With PBEsol, we obtain for substitutional Pb on the Ti site in ScHf2Zr4Ti (P4/mmm, tetragonal) (1/4 substitution) a substitution energy of -0.8 eV.
Calculations on substitutional Pt on the Ir site (next to 3 Co and 9 Ir) in Ir3Co (C2/m, monoclinic) (1/27 substitution) with PBEsol yield a substitution energy of 0.0 eV.
Calculations on substitutional B on the N site (next to 6 Mo) in NbMo2CrN4 (P3m1, trigonal) (1/16 substitution) with MS0 (remark: doubtful: it includes the strain energy of another functional's geometry) yield a substitution energy of 0.3 eV.
Calculations on substitutional Bi on the Hf site in HfSe (I4_1md, tetragonal) (1/18 substitution) with SevenNet-l3i5+D3(BJ) (machine-learned potential) yield a substitution energy of 3.9 eV.
Calculations on Te substituting for S (next to 2 Cu and 2 Ge) in Cu2GeS3 (Imm2) (1 in 15) with AM05 (remark: doubtful: it includes the strain energy of another functional's geometry) yield a substitution energy of 0.7 eV.
Calculations on Ge substituting for Sn in Ca2Pt2Sn (C2/m) (1 in 6) with rev-vdW-DF2 (remark: doubtful: it includes the strain energy of another functional's geometry) yield a substitution energy of -0.2 eV.
Calculations on substitutional Be on the Ge site in pyrite-type GeN2 (Pa-3, cubic) (1/16 substitution) with r²SCAN yield a substitution energy of 0.6 eV.
Calculations on Bi substituting for Si in Cu3Si (C2/m) (1 in 8) with vdW-DF3-opt2 (remark: doubtful: it includes the strain energy of another functional's geometry) yield a substitution energy of 1.7 eV.
Calculations on substitutional Ni on the Au site (site 5 of 6) in LaAu10Ag2 (P-1, triclinic) (1/20 substitution) with HSE06 yield a substitution energy of 1.0 eV.
With BEEF-vdW, we obtain for substitutional I on the S site (next to 4 Cd) in CdHgSSe (P3m1, trigonal) (1/9 substitution) (remark: doubtful: it includes the strain energy of another functional's geometry) a substitution energy of 0.4 eV.
Calculations on substitutional Ge on the Al site (5-fold site) in CaZn2Al2 (Cmme, orthorhombic) (1/12 substitution) with PET-MAD-S 1.6 (machine-learned potential) yield a substitution energy of -0.4 eV.
Calculations on substitutional Re on the Li site in ferroelectric lithium tantalate (R3c, rhombohedral) (1/8 substitution) with HSE06 (remark: doubtful: it includes the strain energy of another functional's geometry) yield a substitution energy of 5.5 eV.